Simulation summary

We ran DFT (LDA) on rutile-type TiO2 ((100) film at -3% biaxial strain, space group Pnnm, the ideal rutile cell's axes, single domain at 0 K and fixed strain) (remark: the same calculation in r2SCAN+rVV10 missed its lab check; undoped rutile TiO2 comes out much too soft) and found that its large-signal out-of-plane permittivity over ±1 MV/cm is 153, its field-induced polarization perpendicular to the film at 1 MV/cm is 13.43 μC cm⁻² and its out-of-plane Wst at 1 MV/cm is 6.37 J/cm³.
We ran RPBE on BAs in F-43m (in shear on (111) along [11-2], other stresses relaxed) (remark: not checked against measurements; another distortion may set in much earlier) and found that its engineering shear strain γ at the ideal shear strength is 42 %.
When an O atom (bonded to 4 In; 2.76 Å from the defect) at interstitial H (charge -1; as a hydroxyl; nearest metals In at 2.5 Å, In at 2.6 Å, In at 2.7 Å, Zn at 2.8 Å and In at 2.8 Å) in amorphous In-Ga-Zn-O (In:Ga:Zn = 3:1:1) is calculated with LAK on r2SCAN geometries (remark: such values missed their lab check; a learned potential made the glass; metals trap two of the electrons, and in HSE06 such forms are almost never as stable as charge +1; includes a lasting rearrangement of the glass), the C_Q(¹⁷O) is 1.82 MHz.
We ran hybrid DFT (HSE06) on the K_Mg defect in magnesium oxide (remark: the host's gap may be too narrow; not checked against measurements) and found that its (0/-1) level relative to the valence band maximum is 0.55 eV and its (0/-1) level's depth below the conduction band minimum is 5.99 eV.
When the Al_Si defect in α-quartz silica in P3221 (charge 0, spin 1/2, about C1 symmetry, nucleus: O with 1 Si at 1.59 Å and 1 Al at 1.69 Å, 2.76 Å from the atom with the most spin) is calculated with DD-PBE0 on HSE06 geometries (remark: HSE06, which gave the structure, may spread the hole too far), the isotropic part of the ¹⁷O hyperfine tensor is -2.18 MHz, the anisotropic ¹⁷O hyperfine coupling constant b (A∥ = a + 2b) is -4.51 MHz, the CQ(¹⁷O) is -3.75 MHz and the Voronoi spin population of the atom is 0.023 electrons.
We ran transition-state theory on rev-vdW-DF2//r2SCAN+rVV10 on hexafluoroacetylacetone (enol) adsorbed on bare Ru(0001) (1.01 nm² cell) (remark: this method missed its lab check on desorption) and found that its Arrhenius activation energy Ea,des for desorption of the intact molecule, T = 250 °C is 2.19 eV, its decadic logarithm of the molecular desorption rate constant in s⁻¹ at 150 °C is -6.2, its decadic logarithm of the molecular desorption rate constant in s⁻¹ at 250 °C is -1.2, its decadic logarithm of the molecular desorption rate constant in s⁻¹ at 350 °C is 2.1 and its decadic logarithm of the molecular desorption rate constant in s⁻¹ at 450 °C is 4.6.
We ran r2SCAN+rVV10 on one copper atom on a free-standing graphene sheet with a single carbon vacancy (where it lands, in a periodic sheet of 71 atoms) and found that its φ on the metal-atom side is 4.10 eV.
We ran HSE06 on r2SCAN+rVV10 geometries on t-phase ZrO2 (P42/nmc) with 12.5% Y (cation-site basis) and 3.12% compensating O vacancies (O-site basis) (stress-free, one quasi-random Zr28Y4O62 cell) (remark: not checked against measurements) and found that its theoretical Eg (counting any defect levels) is 5.58 eV.